Crystal & Case & Theory & Remark & Isotropic ⁶⁹Ga hyperfine coupling a [MHz] & Axial ⁶⁹Ga hyperfine coupling b (A∥ = a + 2b) [MHz] \\
\hline
wurtzite gallium nitride & iron-arsenic pair (FeGa–AsN), charge +2, spin 5/2, about Cs symmetry, nucleus: Ga with 4 N at 1.93 to 1.96 Å, 3.29 Å from the atom with the most spin, mean of 2 alike & r2SCAN on HSE06 geometries & a state with opposed spins is lower; not HSE06's ground state; not a gapped ground state in this method; the isotropic part lacks core polarization; in a test radical the isotropic part was over 25% off the all-electron value & 7.06 & 1.23 \\